DFT results

Task: estimate the HSE06 ΔSCF on r2SCAN+rVV10 geometries result for a surface Zr atom (bonded to 7 O, and to F of the adsorbate; 1.2 Å below the adsorbate-free surface's top heavy atom) beside intact adsorbed hexafluorobutadiene on hydroxylated m-ZrO2(-111) slab with 4.5 bridge-bonded OH per nm² of surface (adsorbate coverage of 0.75 per nm²) (remark: its lab check passed, but had no case like this; less sure for a transition metal in a compound).
Answer: Zr 3d5/2 core-level shift with respect to the substrate line 0.63 eV